Computed values

formula  symmetry  method  remark  E_form [eV/atom]  experiment
β-Ga2O3  C2/m  DFT (LDA)  -  -2.1  formation enthalpy -259.9 kcal/mol (298 K)
ordered TiRhAs0.25P0.75  P-43m, No. 215  revTPSS  -  -0.9  -
AlPd6Hf  Amm2, No. 38  MACE-MPA-0 (machine-learned potential)  -  -0.8  -
Bi2AlSr  P4/mmm, No. 123  TM  -  -0.3  -
MnP  Pnma, No. 62  DFT (LDA)  doubtful: it includes the strain energy of another functional's geometry  -0.7  formation enthalpy -27 kcal/mol, or -0.585 eV/atom (298 K)
SrGeF6  R-3, No. 148  DFT-r2SCAN  -  -3.3  -
Au3AgNb6  Amm2, No. 38  DFT-r2SCAN  -  -0.1  -
TiCdCl6  R-3, No. 148  DFT-PBEsol  -  -1.4  -
Mg2Al2CdS6  C2/m  SCAN  doubtful: it includes the strain energy of another functional's geometry  -1.3  -
BaSe2Te  P-421m  r2SCAN+D4  doubtful: it includes the strain energy of another functional's geometry  -1.3  -
Hf5PbSe8  C2/m  r2SCAN+rVV10  -  -1.2  -
In3BNAs3  R3m, No. 160  MACE-MPA-0 (machine-learned potential)  -  0.5  -
Ni2Cu3  P-3m1  DFT-r2SCAN  -  0.3  -
Al6Rh2IrCo2Ru  Fmm2, No. 42  DFT-HSE06  doubtful: it includes the strain energy of another functional's geometry  -1.0  -
RhRb3O4  I4/mmm, No. 139  DFT-r2SCAN  -  -1.2  -
TaBiO4  P-4m2, No. 115  DFT-PBEsol  -  -2.1  -